Within r²SCAN+rVV10, BaB2P4 (No. 5) is found to have a density of 3.40 g/cm³, an energy above competing phases of 118 meV/atom and a cohesive energy of 4.75 eV/atom.
Within PBEsol, Mg2IrH2 (magnesium iridium hydride) (No. 63) is found to have a density of 6.21 g/cm³ and a states at Fermi level of 0.14 per eV per atom.
Within r2SCAN, NbCoB2 (niobium cobalt boride) (No. 62) is found to have a density of 7.59 g/cm³, a cohesive energy of 6.49 eV/atom and a states at Fermi level of 0.363 per eV per atom.
Within r2SCAN, Sr3Ga2N2H (I4/mmm) is found to have a density of 4.76 g/cm³, an energy above competing phases of 94 meV/atom, a cohesive energy of 3.52 eV/atom and a states at Fermi level of 0.21 per eV per atom.